Calculated properties

polar orthorhombic (Pca21) ZrO2 with Y on 6.25% of the cation sites, compensating vacancies on 1.56% of the O sites and uncompensated vacancies on 1.56% of the O sites, stress-free, one quasi-random Zr30Y2O62 cell, uniform polarization reversal with the polar and spacer layers swapping roles by DFT-LDA (remark: not checked against measurements) -> ferroelectric switching energy barrier 25.8 meV per formula unit, E<sub>reversed</sub> − E<sub>initial</sub> (dopants fixed in place) 7.0 meV per formula unit, half of the polarisation reversal 2P_s along the c-axis 53.8 μC cm⁻²
polar orthorhombic (Pca21) ZrO<sub>2</sub> with Si on 6.25% of the cation sites, (001) layer under equibiaxial strain of -3%, one Zr<sub>30</sub>Si<sub>2</sub>O<sub>64</sub> special quasi-random cell, domain-wall-free polarization reversal through the tetragonal phase by DFT (PBEsol) (remark: not checked against measurements; the tetragonal structure is distorted) -> ferroelectric switching energy barrier 59.5 meV per formula unit, E<sub>reversed</sub> − E<sub>initial</sub> (dopants fixed in place) 13.1 meV per formula unit, half of the polarisation reversal 2P_s along the c-axis 58.2 μC cm⁻²
wurtzite GaN co-doped with Ca (16.7% of cation sites) and Ge (16.7% of cation sites), unstressed, one Ga<sub>32</sub>Ca<sub>8</sub>Ge<sub>8</sub>N<sub>48</sub> SQS, +P to −P along the lowest unconstrained path located, 48 f.u. switched by DFT (PBEsol) (remark: not checked against measurements) -> ferroelectric switching energy barrier 75.0 meV per formula unit
wurtzite-structure AlN with 50% of its cation sites occupied by Sc, biaxially strained (-3%) (0001) film, single Al<sub>24</sub>Sc<sub>24</sub>N<sub>48</sub> SQS, coherent polarization reversal through the layered hexagonal phase by HSE06 on r2SCAN+rVV10 geometries (remark: not checked against measurements) -> ferroelectric switching energy barrier 250.3 meV per formula unit
HfO<sub>2</sub> (polar orthorhombic, No. 29) doped with Lu and Nb on 6.25% and 6.25% of the cation sites respectively, all stresses relaxed to zero, one SQS model Hf<sub>28</sub>Lu<sub>2</sub>Nb<sub>2</sub>O<sub>64</sub>, homogeneous (not domain-wall) switching with polar and spacer layers swapped by HSE06 on r2SCAN+rVV10 geometries (remark: not checked against measurements; may be too low, as this method's own top may lie elsewhere; another path to the same state is lower) -> ferroelectric switching energy barrier 38.0 meV per formula unit
polar orthorhombic (Pca21) HfO<sub>2</sub> with Ce on 3.12% of the cation sites, all stresses relaxed to zero, one SQS model Hf<sub>31</sub>CeO<sub>64</sub>, homogeneous (not domain-wall) switching with polar and spacer layers swapped by DFT (r2SCAN) (remark: not checked against measurements; another path to the same state is lower) -> ferroelectric switching energy barrier 61.1 meV per formula unit
La,Ge-codoped polar orthorhombic (Pca2_1) Hf<sub>0.5</sub>Zr<sub>0.5</sub>O<sub>2</sub> with La on 12.5% and Ge on 6.25% of the cation sites and compensating vacancies on 3.12% of the O sites, unstressed, one Hf<sub>13</sub>Zr<sub>13</sub>La<sub>4</sub>Ge<sub>2</sub>O<sub>62</sub> SQS, +P to −P along the lowest unconstrained path located, 32 f.u. switched by DFT-LDA (remark: not checked against measurements) -> ferroelectric switching energy barrier 89.2 meV per formula unit
polar orthorhombic (Pca21) Hf<sub>0.5</sub>Zr<sub>0.5</sub>O<sub>2</sub> with Ge on 6.25% of the cation sites, (111) thin film, -1% epitaxial strain, one Hf<sub>15</sub>Zr<sub>15</sub>Ge<sub>2</sub>O<sub>64</sub> SQS supercell, lowest unconstrained path found for ferroelectric switching of 32 f.u. by r2SCAN+rVV10 (remark: not checked against measurements) -> ferroelectric switching energy barrier 12.0 meV per formula unit
wurtzite-structure Al<sub>0.67</sub>Sc<sub>0.33</sub>N with 8.33% of its cation sites occupied by Y, (0001) thin film, +3% epitaxial strain, one Al<sub>28</sub>Sc<sub>16</sub>Y<sub>4</sub>N<sub>48</sub> SQS supercell, lowest unconstrained path found for ferroelectric switching of 48 f.u. by r2SCAN+rVV10 (remark: not checked against measurements) -> ferroelectric switching energy barrier 32.3 meV per formula unit
polar orthorhombic (Pca21) Hf<sub>0.5</sub>Zr<sub>0.5</sub>O<sub>2</sub> with Ti on 6.25% of the cation sites, (001) epitaxial film, biaxial strain of -3%, alloy modelled by one Hf<sub>15</sub>Zr<sub>15</sub>Ti<sub>2</sub>O<sub>64</sub> SQS, spatially uniform switching by oxygen transit through the metal planes, via Pbcm by HSE06 on r2SCAN+rVV10 geometries (remark: not checked against measurements) -> ferroelectric switching energy barrier 115.3 meV per formula unit
wurtzite Al0.75Sc0.25N with La on 4.17% of the cation sites, stress-free, one quasi-random Al34Sc12La2N48 cell, uniform polarization reversal through the layered hexagonal structure by DFT (PBEsol) (remark: not checked against measurements) -> ferroelectric switching energy barrier 131.6 meV per formula unit, E<sub>reversed</sub> − E<sub>initial</sub> (dopants fixed in place) 10.7 meV per formula unit, half of the polarisation reversal 2P_s along the c-axis 113.6 μC cm⁻²
polar orthorhombic (Pca21) ZrO2 with Ce on 6.25% of the cation sites, (001) film at -2% biaxial strain, one quasi-random Zr30Ce2O64 cell, uniform polarization reversal with oxygen crossing the cation planes, through Pbcm by r2SCAN+rVV10 (remark: not checked against measurements) -> ferroelectric switching energy barrier 112.3 meV per formula unit, E<sub>reversed</sub> − E<sub>initial</sub> (dopants fixed in place) -0.1 meV per formula unit, half of the polarisation reversal 2P_s along the c-axis 66.8 μC cm⁻²